We ran r²SCAN on Zn at the Σ17 (410)[001] symmetric tilt grain boundary in fcc Cu (substituting for Cu, 1.26 solute atoms per nm²) and found that its minimum Zn-Cu distance is 2.59 Å, its QTAIM (Bader) atomic charge of the Zn solute is 0.34 e and its segregation-induced normal expansion of the grain boundary, relative to the undecorated boundary is 0.03 Å.